{"formula": "Tl3TmU3O12", "sg": "#166", "xc": "HSE06", "bulk modulus in HSE06 [GPa]": 134, "shear modulus in HSE06 [GPa]": 64, "Young's modulus in HSE06 [GPa]": 165}